First-principles data

| compound | system | method | remark | O 1s XPS binding energy shift (initial-state approximation) referenced to the mean of all O sites in the defect-free film [eV] | initial-state O 1s core-level shift (CLS) from the same atom's binding energy in the pristine structure [eV] |
|---|---|---|---|---|---|
| amorphous form of InGaZnO₄ | O atom (bonded to 1 In, 2 Ga and 1 Zn; 3.07 Å from the defect) at interstitial H (charge -1; as H on metal; nearest metals In at 1.9 Å, In at 2.2 Å, Ga at 2.6 Å, Ga at 2.6 Å and Zn at 2.8 Å) | r2SCAN | not checked against measurements; a learned potential made the glass; usually not the lowest form at this charge; without the cell's charged background, about 0.2 eV higher per unit of positive charge; with the core hole its sign may differ | 0.63 | 0.27 |